Calculated properties

According to r2SCAN+D3(BJ), HfZrS$_3$Te (space group Cm, #8) (+1.5% biaxial strain in (100), no Poisson relaxation) has an average nearest-neighbor distance of 2.606 Å, a d$_{min}$(S–first shell) of 2.528 Å and a longest S–neighbour distance in the first coordination sphere of 2.595 Å.
According to r2SCAN, YMg$_3$ (space group P6$_3$/mmc, #194) (at the lattice parameters of YAl$_3$) has an average nearest-neighbor distance of 2.895 Å and a mean bond length between the Mg site and its 12 nearest neighbours of 3.026 Å.
At the r2SCAN level, MgPbSn$_4$Se$_6$ (space group P2/m, #10) (under +3.6% shear between [001] and [010]) shows an average nearest-neighbor distance of 2.876 Å, a d$_{min}$(Mg–first shell) of 2.790 Å and a longest Mg–neighbour distance in the first coordination sphere of 2.965 Å.
According to r2SCAN, LaAgAu2 (space group I4/mmm) (on the lattice of LaRhAu2) has an average nearest-neighbor distance of 2.851 Å and a mean bond length between the Ag site and its 12 nearest neighbours of 3.058 Å.
At the r2SCAN level, BaCuZnSn (space group R3m, #160) (at the lattice parameters of BaCuZnAl) shows an average nearest-neighbor distance of 2.728 Å and a mean bond length between the Sn site and its 6 nearest neighbours of 2.632 Å.
At the r2SCAN level, ordered Ga$_{0.5}$Al$_{0.5}$P (space group P3m1, #156) (under +1.2% shear between [1-100] and [0001]) shows an average nearest-neighbor distance of 2.360 Å, a d$_{min}$(P–first shell) of 2.357 Å and a longest P–neighbour distance in the first coordination sphere of 2.377 Å.
According to r2SCAN, Li$_2$GeF$_6$ (space group P-31m, #162) (at the lattice parameters of Li$_2$SnF$_6$) has an average nearest-neighbor distance of 1.886 Å and a mean bond length between the Ge site and its 6 nearest neighbours of 1.821 Å.
According to r2SCAN, SnCd$_5$S$_2$Te$_4$ (space group Cm, #8) (at the lattice parameters of SnGe$_5$S$_2$Te$_4$) has an average nearest-neighbor distance of 2.784 Å and a mean bond length between the Cd site and its 6 nearest neighbours of 3.009 Å.
At the r2SCAN level, Au1 N1 Ni2 Zn1 (space group P4/mmm) (on the lattice of MgNi2AuN) shows an average nearest-neighbor distance of 2.096 Å and a mean bond length between the Zn site and its 2 nearest neighbours of 2.068 Å.
At the PBEsol level, TiMoCo$_6$ (space group P4/mmm, #123) (at the lattice parameters of TiMoRu$_6$) (remark: doubtful) shows an average nearest-neighbor distance of 2.641 Å and a mean bond length between the Co site and its 12 nearest neighbours of 2.694 Å.
According to r2SCAN, In$_3$NAsSb (space group P3m1, #156) (uniaxial [1-100] strain of +1%, laterally clamped) has an average nearest-neighbor distance of 2.450 Å, a d$_{min}$(In–first shell) of 2.164 Å and a longest In–neighbour distance in the first coordination sphere of 2.746 Å.
At the r2SCAN level, TiMoPtNi (space group Pmmm, #47) (at the lattice parameters of VMoPtNi) shows an average nearest-neighbor distance of 2.608 Å and a mean bond length between the Ti site and its 12 nearest neighbours of 2.672 Å.
At the HSE06 level, Pb$_4$Cd$_2$S$_3$Se$_3$ (space group C2/m, #12) (uniaxial [010] strain of +2.25%, laterally clamped) shows an average nearest-neighbor distance of 2.859 Å, a d$_{min}$(Pb–first shell) of 2.929 Å and a longest Pb–neighbour distance in the first coordination sphere of 3.164 Å.
According to r2SCAN, Sr$_2$MnZnO$_2$Se$_2$ (space group Cm, #8) (at the lattice parameters of Sr$_2$MnZnO$_2$S$_2$) has an average nearest-neighbor distance of 2.151 Å and a mean bond length between the Se site and its 3 nearest neighbours of 2.469 Å.
According to r2SCAN, Mo$_3$PtGeSi$_3$ (space group P4mm, #99) (at the lattice parameters of Ru$_3$PtGeSi$_3$) has an average nearest-neighbor distance of 2.549 Å and a mean bond length between the Mo site and its 14 nearest neighbours of 2.743 Å.
According to r2SCAN, MgScPt (space group I4mm) (on the lattice of MgScNi) has an average nearest-neighbor distance of 2.718 Å and a mean bond length between the Pt site and its 8 nearest neighbours of 2.719 Å.
At the r2SCAN level, KBrCl$_2$ (space group P6$_3$/mmc, #194) (at the lattice parameters of RbBrCl$_2$) shows an average nearest-neighbor distance of 2.650 Å and a mean bond length between the K site and its 6 nearest neighbours of 3.323 Å.
At the PBEsol level, Ba2Cu3S5 (space group Cmmm) (+3% biaxial strain in the (001) plane, other dimensions held) shows an average nearest-neighbor distance of 2.445 Å, a d$_{min}$(S–first shell) of 2.219 Å and a longest S–neighbour distance in the first coordination sphere of 2.503 Å.
At the r2SCAN level, Ag1 Al4 Cu2 Ir1 (space group Cmm2) (on the lattice of IrCoCu2Al4) shows an average nearest-neighbor distance of 2.502 Å and a mean bond length between the Ag site and its 14 nearest neighbours of 2.738 Å.
According to r2SCAN, MgRhCu$_2$ (space group I-4m2, #119) (at the lattice parameters of MgAgCu$_2$) has an average nearest-neighbor distance of 2.730 Å and a mean bond length between the Rh site and its 12 nearest neighbours of 2.735 Å.
At the PBEsol level, Zr$_2$LiS$_4$ (space group P2/m, #10) (at the lattice parameters of Zr$_2$InS$_4$) shows an average nearest-neighbor distance of 2.630 Å and a mean bond length between the Li site and its 10 nearest neighbours of 3.334 Å.
At the r2SCAN level, ScCoFeGe$_2$ (space group I-4m2, #119) (-2.25% biaxial strain in (001), no Poisson relaxation) shows an average nearest-neighbor distance of 2.393 Å, a d$_{min}$(Co–first shell) of 2.255 Å and a longest Co–neighbour distance in the first coordination sphere of 2.255 Å.
At the r2SCAN level, AgGaSe$_2$ (space group R-3m, #166) (at the lattice parameters of AgInSe$_2$) shows an average nearest-neighbor distance of 2.772 Å and a mean bond length between the Ga site and its 6 nearest neighbours of 2.713 Å.
According to r2SCAN, h-BN-type MgO (+1.5% biaxial strain in (11-20), no Poisson relaxation) has an average nearest-neighbor distance of 2.023 Å, a d$_{min}$(O–first shell) of 2.023 Å and a longest O–neighbour distance in the first coordination sphere of 2.119 Å.